{"formula": "a single Mo adatom at an A step (with a square microfacet) of Cu(111)", "xc": "transition-state theory on r2SCAN+rVV10", "remark": "this method missed its lab check on barriers; the adatom is metastable, as it's lower once it enters or rearranges the surface", "rate per path of hopping along the step's foot (25 °C) [s⁻¹]": 2.1e+08, "rate per path of hopping along the step's foot (100 °C) [s⁻¹]": 1.4e+09, "rate per path of hopping along the step's foot (250 °C) [s⁻¹]": 1.2e+10, "rate per path of hopping along the step's foot (400 °C) [s⁻¹]": 3.9e+10}
{"formula": "a single Ru adatom at a B step (with a triangular microfacet), with Mg in every third site of its edge, of Ru(0001)", "xc": "transition-state theory on r2SCAN+rVV10 with PBEsol's prefactor", "remark": "this method missed its lab check on barriers; the adatom is metastable, as it's lower once it enters or rearranges the surface; the program warned about an electronic state; functionals disagree on its spin; the slab's magnetism may be an artefact; the added element's arrangement is assumed", "rate per path of hopping along the step's foot (25 °C) [s⁻¹]": 9.5e-09, "rate per path of hopping along the step's foot (100 °C) [s⁻¹]": 0.00011, "rate per path of hopping along the step's foot (250 °C) [s⁻¹]": 5.1, "rate per path of hopping along the step's foot (400 °C) [s⁻¹]": 1900}
{"formula": "one adsorbed Ir atom at a B-type step (triangular microfacet) of Ir(111) with an alternating Ir–Ag step edge", "xc": "transition-state theory on PBEsol with r2SCAN+rVV10's prefactor", "remark": "the same calculation in r2SCAN+rVV10 missed its lab check on barriers; the adatom is metastable, as it's lower once it enters or rearranges the surface; the added element's arrangement is assumed", "rate per path of hopping along the step's foot (25 °C) [s⁻¹]": 5.8, "rate per path of hopping along the step's foot (100 °C) [s⁻¹]": 1200, "rate per path of hopping along the step's foot (250 °C) [s⁻¹]": 510000, "rate per path of hopping along the step's foot (400 °C) [s⁻¹]": 1.5e+07}